Calculated properties

Calculations on the (0001) surface plane of KLa2SbTe2 (P-3m1, #164) with r2SCAN+rVV10 (remark: may be polar) yield a surface energy per unit area of 0.77 J/m².
Calculations on NaAgNi2V2O8 (P21/m) with r2SCAN+rVV10 yield an E_form of -1.88 eV/atom.
With r2SCAN meta-GGA, we obtain for the (011) surface plane of La2Pd6Si (Immm, #71) a workfunction of 4.03 eV.
With r2SCAN+rVV10, we obtain for MgSn5Si4Te12 (P312, #149) a mean atomic volume of 32.5 A^3/atom.